Calculated properties

compound & space group & case & theory & remark & result \\
\hline
hydroxylated α-Al$_2$O$_3$(0001) surface with 15.3 nm⁻² of bridging OH & - & reaction O-H* + BEt3 → O-BEt2* + C2H6 (first ligand exchange), cell area 1.37 nm² & r2SCAN+rVV10 & other bonds change too & theoretical E$_{LUMO}$ − E$_{HOMO}$ of the thin slab in the TS configuration (surface states counted) 4.47 eV; theoretical thin-slab band gap including surface states after the reaction and removal of any gaseous product 4.93 eV \\
gaseous TeHPh & - & name: hydrido(phenyl)tellurium & binary-encounter-Bethe (BEB) theory on G0W0 levels//ωB97X-D3(BJ) & not checked against measurements & incident electron energy at maximum ionization cross section 64 eV \\
S diffusion along the coincidence interface of Cu(111) with Ta-terminated trigonal Ta2N(0001) & - & matched at 13:9 surface cells, rotated by 13.9°, Ta2N strained by -1.2% and -1.2% & r2SCAN meta-GGA & this method missed its lab check; an idealized interface & segregation energy from the energetically most favorable site in bulk copper (negative if exothermic) -1.13 eV \\
a-TiSi$_2$O$_6$ & - & reaction Ti-O + NH3 → Ti-NH2 + H-O of one molecule with one Ti-O bond, single site chosen for low TS energy, bond length: 1.82 Å, attacked Ti coordination: 6 O, leaving O coordination: 1 Si + 1 Ti, bond angle at that O: 140° & r2SCAN on r2SCAN+rVV10 geometries & barely checked against measurements; a learned potential made the glass; other bonds change too; probably about 0.2 eV too low, to judge by coupled cluster on molecules; the search is unsure in glasses with a metal; the attacked bond doesn't fully break & barrier height ΔE‡ relative to the infinitely separated molecule and glass 0.40 eV \\
Ti substituting for Al at the coincidence interface of NiAl(110) with Ru(0001) & - & one solute atom per 0.93 nm², matched at 8:15 surface cells, rotated by 30°, Ru strained by -0.2% and -2.2% & DFT (PBEsol) & the same calculation in r2SCAN missed its lab check; an idealized interface, with no sites tried inside the Ru; the conductor would break within itself first & solute-induced change in the work of separation per solute atom in the Rice-Wang model, solute on the NiAl side after fracture (negative = embrittling) 0.17 eV \\
H(ads) on Ru(10$\bar{1}$5) with 1.8 C5H4Et(ads) per nm² already present & - & supercell area of 1.69 nm² & rev-vdW-DF2 & this method missed its lab check on clean surfaces; the clean surface's cell may differ in width & shift in adsorption energy vs. the clean surface (positive if weaker) -0.05 eV \\
a-InGaO (In:Ga = 2:1) & - & O atom (neighbours In at 2.05 Å (which has 4 O), Ga at 2.16 Å (5 O), In at 2.19 Å (5 O), In at 2.53 Å (6 O)), pristine structure from quench run 6 & r2SCAN meta-GGA & not checked against measurements; a learned potential made the glass & initial-state contribution to the O 1s binding energy shift from the average over O atoms in the defect-free film 0.25 eV \\
CoSi2 & Fm-3m & dissolved Cr, rich limits set by the pure elements or spontaneous vacancies, ignoring other compounds & RPBE on r2SCAN geometries & not checked against measurements & equilibrium interstitial diffusion activation energy Q in the Co-rich limit, measured from its lowest-energy site 2.96 eV; equilibrium interstitial diffusion activation energy Q in the Si-rich limit, measured from its lowest-energy site 2.96 eV \\
a-In–Ga–Zn–O with cation ratio In:Ga:Zn = 2:3:1 & - & Ga atom (bonded to 4 O; 3.97 Å from the defect) at interstitial H (charge -1; as H on metal; nearest metals Zn at 1.6 Å, Zn at 1.8 Å, In at 2.6 Å, Ga at 3.1 Å and Ga at 3.4 Å) & HSE06 on r2SCAN geometries & such values missed their lab check; a learned potential made the glass; usually not the lowest form at this charge; includes a lasting rearrangement of the glass & C_Q(⁷¹Ga) 14.1 MHz \\
isolated Co(ads) at step B (triangular microfacet) of Mg(0001) & - & - & DFT (PBEsol) & the adatom is metastable, as it's lower once it enters or rearranges the surface & ΔE(terrace → step foot) -1.007 eV \\
cobalt metal & P6$_3$/mmc, no. 194 & [$\bar{1}$2$\bar{1}$0] step (for a miscut toward (0001)) on the (10$\bar{1}$1) surface, monolayer-high step on the unreconstructed (20$\bar{2}$3) vicinal surface, 10.0 Å wide terraces with closely spaced top two planes, edge termination second lowest in PBEsol energy, with 7-fold coordinated Co as its least coordinated atom & RPBE on rescaled PBEsol geometries & such dipoles came out smaller than the few measured ones & step dipole per period along the edge (positive values lower the work function) 0.102 D \\
zirconium disilicide & Cmcm, no. 63 & Ir solute, Δμ$_i$ ≤ 0 and vacancy E$_f$ ≥ 0 as the only bounds on the rich limits, no limits from other compounds & optB86b-vdW on r2SCAN geometries & the same calculation in r2SCAN missed its lab check & equilibrium activation energy for diffusion by the Si vacancy mechanism, relative to its most stable site (Zr-rich limit) 1.74 eV; activation energy for Si-vacancy-mediated diffusion at equilibrium under Si-rich conditions, referenced to the most stable site 3.45 eV \\
freestanding (100)-oriented HfO$_2$ thin film 6 cation layers thick, cut from the ferroelectric orthorhombic Pca2_1 phase & - & polarization along c, 1×2 supercell, unpassivated, 1 Zr on Hf sites per 51 Å², in the surface cation layer & one-shot HSE06 on r2SCAN+rVV10 orbitals and geometries & not checked against measurements & solution energy (taking up monoclinic ZrO2 and giving off monoclinic HfO2) -0.131 eV per Zr \\
α-quartz silicon(IV) oxide & - & substitutional zirconium impurity at the silicon site paired with copper in an interstitial position (Zr$_{Si}$–Cu$_{i}$), charge 0, spin 1/2, about C1 symmetry, nucleus: O with 1 Si at 1.59 Å and 1 Zr at 2.00 Å, 2.44 Å from the atom with the most spin & DD-PBE0 on HSE06 geometries & this charge is never the stable one & Fermi contact hyperfine coupling a$_{iso}$ of ¹⁷O -45.6 MHz; A$_{dip}$(¹⁷O) (A∥ = A$_{iso}$ + 2A_dip) -14.8 MHz; eQV_zz/h at the ¹⁷O nucleus -2.73 MHz; net spin within the atom's Voronoi cell 0.102 electrons \\
bare anatase TiO2(001) & - & etch step CF3I(g) → CF3 (on 1 O and 1 Ti) + I (on 1 Ti), with the surface's Ti-O parted (CF3I breaking its C-I bond), 1.28 nm² cell & RPBE//r2SCAN+rVV10 & not checked against measurements; the surface is metastable, as it has a lower form & E$_a$ from the adsorbed state 1.89 eV; saddle-point energy relative to the separated reactants 1.59 eV; transition-state energy relative to the final state, E$_{TS}$ − E$_{FS}$ 2.98 eV \\
pre-reaction complex of the gas-phase ligand exchange MoBr$_4$ + SiH$_2$I$_2$ → MoBr$_3$I + SiH$_2$BrI & - & triplet electronic state & PBE0-D3(BJ)//ωB97X-D3(BJ) & not checked against measurements & ΔH_298 with respect to the isolated reactants -19.5 kJ mol⁻¹ \\
a-InZnO (In:Zn = 1:2) & - & O atom (bonded to 2 In and 2 Zn at 1.90 to 2.18 Å), pristine structure from quench run 7 & HSE06 on r2SCAN geometries & such values missed their lab check; a learned potential made the glass & ¹⁷O QCC (C_Q) 1.75 MHz \\
a-InGaZnO$_4$ (cooling rate 270 K/ps) & - & In atom (bonded to 6 O; 2.98 Å from the defect) at interstitial H (charge +1; as a hydroxyl; nearest metals Zn at 2.3 Å, Zn at 2.5 Å, Ga at 2.7 Å, Ga at 3.0 Å and In at 3.0 Å) & r2SCAN meta-GGA & not checked against measurements; a learned potential made the glass; without the cell's charged background, about 0.2 eV higher per unit of positive charge; with the core hole its sign may differ & initial-state contribution to the In 1s binding energy shift from the average over In atoms in the defect-free film -0.06 eV; initial-state In 1s core-level shift (CLS) from the same atom's binding energy in the pristine structure -0.01 eV \\
surface reaction RuO(OH)_ads → RuO$_2$_ads + H_ads on RuAl(110), Al/Ru termination & - & - & optB88-vdW//rev-vdW-DF2 & the same calculation in rev-vdW-DF2 missed its lab check & intrinsic activation energy of the surface step, from the adsorbed reactant 1.00 eV \\
MoO$_2$Cl$_2$* → MoOCl$_2$* + O* on Mo(321) already carrying 5.4 × 10¹⁴ Al adatoms/cm² & - & supercell area of 1.11 nm² & harmonic transition-state theory on rev-vdW-DF2 & this method missed its lab check on clean surfaces' barriers; may be too fast, as any rise to the separated fragments isn't counted & log₁₀ of the surface reaction probability per collision from the gas phase at 300 °C 0.0 \\
dissociation of adsorbed CH$_3$CH(CH$_3$)OH to adsorbed CH$_3$CH(CH$_2$)OH and H on Rh(111) with 1.9 preadsorbed acetylacetonate ligands per nm² & - & 1.57 nm² cell, acac: acetylacetonate & harmonic transition-state theory on RPBE//rev-vdW-DF2 & may be too fast, as any rise to the separated fragments isn't counted; the reactant is unbound in this method, so this means little & log10(k$_f$/s⁻¹) at 200 °C 3.9; log10(k$_f$/s⁻¹) at 300 °C 5.4; log10(k$_f$/s⁻¹) at 400 °C 6.5 \\
a-In–Ga–Zn–O with cation ratio In:Ga:Zn = 1:3:6 & - & mean spectrum of 8 random O atoms, defect-free, melt-quenched sample 5, broadened by 1 eV, energy scale aligned to the experimental peak of ZnO & r2SCAN with a full core hole & such values missed their lab check; a learned potential made the glass & O K-edge XANES onset energy at σ = 0.25 Mb 532.13 eV; center of gravity of the O K-edge absorption from 528 to 548 eV 538.57 eV; O K-edge XAS peak position (only peak) 534.6 eV \\
elemental tantalum & Im$\bar{3}$m, no. 229 & Ar solute substituting for Ta at the edge dislocation with Burgers vector 1/2⟨111⟩, 1/2⟨111⟩(110) slip system, dislocation line along ⟨112⟩, one defect every 8.0 Å along the dislocation & RPBE on PBEsol geometries & the same calculation in r2SCAN missed its lab check & E$_b$ to the dislocation, positive if attractive 1.24 eV \\
initially unpassivated ZrN(100) with oxygen adsorbed to an areal density of 4.8 atoms/nm² & - & reaction O(g) → O(surface), 0.84 nm² supercell & RPBE//r2SCAN+rVV10 & not checked against measurements; a rebuilt layer, which a real surface needn't reach & avg. reaction energy, zero to current coverage -6.63 eV \\